| Formula | Case | Method | Remark | Wave number (harmonic) [cm⁻¹] |
|---|---|---|---|---|
| SiO2 (amorphous, surface OH: 4.1 nm⁻²) | band of the Hf-N stretch of N bonded to two C and Hf (mixed with the rock of CH3 bonded to C; the higher in wavenumber of 2 such; one mode per cell) at the reacting site before the step O-H* + (O)2Hf(NEtMe)2* → (O)3Hf(NEtMe)* + HNEtMe (earlier: Hf(NEtMe)4 binds at O-H and loses NEtMe as HNEtMe, then the grafted group loses NEtMe as HNEtMe to another O-H), 1.5 nm² supercell | rev-vdW-DF2 | such values missed their lab check in r2SCAN+rVV10; one small patch, and a learned potential made the glass | 565 |